Computed values

PBE gives VSi (space group Cmmm, no. 65) a DOS within ~0.2 eV of E_F of 0.723 states/eV per atom. PBEsol predicts that LuSmTe2 (space group R-3m) has a formation energy per atom of -1.44 eV atom⁻¹. PBE predicts that PbTi2ZrS6 (space group P4/mmm, no. 123) has a V/N of 20.5 Å^3/atom. rev-vdW-DF2 gives TaWS4 (space group P-6m2, no. 187) a ρ of 7.316 g/cm3, an average nearest-neighbor distance of 2.445 Å, a lattice parameter along the a axis of 3.245 Å, a length of lattice vector c of 12.27 Å and a ⟨d⟩ from the S site to its 3 NNs of 2.445 Å.